trigonal Y<sub>3</sub>PdAg<sub>2</sub> (P-3m1), lattice fixed to that of Y<sub>3</sub>PdZn<sub>2</sub> by OFR2 → density of states within about 0.2 eV of the Fermi level 0.630 states/eV per atom
Ga2NSb (Pmc21), at 6 GPa by SOGGA → density of states within about 0.2 eV of the Fermi level 0.233 states/eV per atom
cubic AgZrRuRh (F-43m), lattice fixed to that of MgZrRuRh by WC → density of states within about 0.2 eV of the Fermi level 1.123 states/eV per atom, mean Fermi velocity 2.504 10⁵ m/s
cubic Ca<sub>2</sub>PdAu (Fm-3m), +1% biaxial strain parallel to (110) by SOGGA → density of states within about 0.2 eV of the Fermi level 0.462 states/eV per atom, mean Fermi velocity 6.918 10⁵ m/s, energy relative to the unstrained cell 1.306 meV/atom, mean in-plane stress, positive in tension 0.983 GPa
orthorhombic NbPdPt (Imm2), lattice fixed to that of NbCoPd by SCAN+rVV10 → density of states within about 0.2 eV of the Fermi level 0.493 states/eV per atom, mean Fermi velocity 4.803 10⁵ m/s
tetragonal MgScSn<sub>2</sub> (P4/mmm) by DFT-LDA → density of states within about 0.2 eV of the Fermi level 0.530 states/eV per atom
WMoPtAl (F-43m) by hybrid DFT (HSE06) → density of states within about 0.2 eV of the Fermi level 0.584 states/eV per atom, mean Fermi velocity 4.476 10⁵ m/s, shear modulus (Hill average) 73.36 GPa, Young's modulus (Hill average) 200.3 GPa, elastic constant C11 296.8 GPa, elastic constant C12 222.8 GPa
orthorhombic ordered Mg<sub>0.6</sub>Hg<sub>0.4</sub>O (Immm) by DFT (PBEsol) → density of states within about 0.2 eV of the Fermi level 0.116 states/eV per atom
Sc2HfTaO (P4/mmm) by DFT (PBEsol) → density of states within about 0.2 eV of the Fermi level 0.847 states/eV per atom, shear modulus (Hill average) 76.30 GPa, Young's modulus (Hill average) 192.9 GPa, elastic constant C11 209.4 GPa, elastic constant C12 99.74 GPa, elastic constant C13 97.83 GPa
cubic Lu<sub>3</sub>Al (Pm-3m), lattice fixed to that of La<sub>3</sub>Al by HSE12s → density of states within about 0.2 eV of the Fermi level 0.838 states/eV per atom, mean Fermi velocity 4.696 10⁵ m/s
tetragonal FeRh<sub>3</sub>Al<sub>2</sub> (P4/mmm), uniaxially strained by -1.5% along [100] by HISS → density of states within about 0.2 eV of the Fermi level 0.163 states/eV per atom, spin polarisation near the Fermi level -30.17 %, largest spin moment on one atom 3.601 μB, energy relative to the unstrained cell -8.769 meV/atom, uniaxial stress, positive in tension -1.603 GPa
Si3CSn2 (Imm2), +1.5% biaxial strain in the (100) plane by HSE03 → density of states within about 0.2 eV of the Fermi level 0.124 states/eV per atom, energy relative to the unstrained cell 5.322 meV/atom, mean in-plane stress, positive in tension 2.631 GPa